DFT results

Crystal	Symmetry	Functional	Theoretical least direct gap by G0W0 with spin-orbit coupling [eV]	Theoretical excess of the least direct gap over the band gap by G0W0 with spin-orbit coupling [eV]
monoclinic KBC<sub>2</sub>NH<sub>9</sub>	P2<sub>1</sub>/c	G₀W₀@r2SCAN	6.91	0.10
triclinic Cr<sub>2</sub>Ag<sub>2</sub>O<sub>7</sub>	P-1	G₀W₀@r2SCAN (with r2SCAN's spin-orbit coupling added)	2.46	0.05
rhombohedral Bi<sub>6</sub>TeO<sub>12</sub>	R-3	G₀W₀@r2SCAN (with r2SCAN's spin-orbit coupling added)	3.80	0.24
massicot (PbO)	-	G₀W₀@r2SCAN (with r2SCAN's spin-orbit coupling added)	3.42	0.33
monoclinic In<sub>2</sub>Y<sub>4</sub>O<sub>9</sub>	P2<sub>1</sub>/c	G₀W₀@r2SCAN (with r2SCAN's spin-orbit coupling added)	4.29	0.00
monoclinic TlSeS	C2/c	G₀W₀@r2SCAN (with r2SCAN's spin-orbit coupling added)	1.53	0.09
monoclinic GaLiAs<sub>2</sub>O<sub>7</sub>	C2	G₀W₀@r2SCAN (with r2SCAN's spin-orbit coupling added)	6.24	0.08
orthorhombic Ba<sub>2</sub>Sb<sub>2</sub>O<sub>7</sub>	Imma	G₀W₀@r2SCAN (with r2SCAN's spin-orbit coupling added)	3.77	0.39
CaPO3F·2H2O	P-1	G₀W₀@r2SCAN	9.14	0.08
cubic In<sub>5</sub>Y<sub>3</sub>O<sub>12</sub>	Ia-3d	G₀W₀@r2SCAN (with r2SCAN's spin-orbit coupling added)	3.89	0.00
arsenopyrite-type RuSbTe	P21/c	G₀W₀@r2SCAN (with r2SCAN's spin-orbit coupling added)	1.07	0.15
monoclinic GaSr<sub>2</sub>GeN	P2<sub>1</sub>/m	G₀W₀@r2SCAN (with r2SCAN's spin-orbit coupling added)	1.36	0.69
orthorhombic ordered InAs<sub>0.25</sub>P<sub>0.75</sub>	Amm2	G₀W₀@r2SCAN (with r2SCAN's spin-orbit coupling added)	1.07	0.00
tetragonal La<sub>2</sub>CaS<sub>4</sub>	I-42d	G₀W₀@r2SCAN (with r2SCAN's spin-orbit coupling added)	3.56	0.00